DFT results

La5Zn2Sn5 in C2/m by r²SCAN → elastic stiffness C46 -8.4 GPa
La2Mg6Ag3 in P-62m by r²SCAN → main component Vzz of the EFG tensor at La -1.77 ×10²¹ V/m², asymmetry parameter η of the La EFG tensor 0.00, magnitude of CQ(La) 8.83 MHz, highest La NQR frequency 1.89 MHz, main component Vzz of the EFG tensor at Ag 1.11 ×10²¹ V/m², asymmetry parameter η of the Ag EFG tensor 0.48